1T-SnSSe, sheet, 3 ML | HSE06@PBE (remark: doubtful) | IP: 6.82 eV
herzenbergite (tin(II) sulfide), (0 1 0) facet, 8.1 Å thick | HSE06@PBE | IP: 5.50 eV; vs observed: SnS (Pnma): ionisation energy 4.71 eV (single crystal, 300 K, XPS)
ordered Cd0.5Mg0.5Te (P3m1), (11-20) facet, 4.6 Å thick | r²SCAN | IP: 6.07 eV
monoclinic sodium hydroxide, (0 1 0) facet, 5.1 Å thick | SCAN | IP: 4.46 eV
BiSbSeTe2, sheet | PBE+D3(BJ) | IP: 4.48 eV
Hg3S2Te (P3m1), (11-20) surface, 8.8 Å film | r²SCAN | IP: 5.48 eV
t-hafnia, (1 0 0) facet, 14.1 Å thick | GGA-PBE | IP: 5.83 eV
Sr2InPO6 (Fm-3m), (1 1 0) facet, 8.2 Å thick | GGA-PBEsol | IP: 5.15 eV
ferroelectric orthorhombic zirconium dioxide, (1 0 0) facet, 10.6 Å thick | r²SCAN (remark: doubtful: the cells may differ in a second way, such as a distortion that only some of them made, so their differences needn't come from the stated change) | IP: 7.41 eV
Y3C2I (P-3m1), (11-20) facet, 7.5 Å thick | GGA-PBE | IP: 2.89 eV
BiSb3O4Br4, sheet | r²SCAN (remark: doubtful) | IP: 6.86 eV
bridgmanite (magnesium metasilicate) (Pnma), (1 0 0) facet, 9.9 Å thick | GGA-PBE | IP: 6.44 eV
hexagonal cadmium sulphide, (10-10) facet, 3.6 Å thick | revPBE | IP: 5.67 eV; vs observed: CdS (P63mc): ionisation energy 7.21 eV
W3Se5S, sheet | DFT-LDA (remark: doubtful) | IP: 5.34 eV
Si2CGe (Pmn2_1), (1 0 0) facet, 6.7 Å thick | GGA-PBE | IP: 4.97 eV
Sb2SSeI2 (Pmc21), sheet, 1 layer | HSE06@PBE | IP: 6.50 eV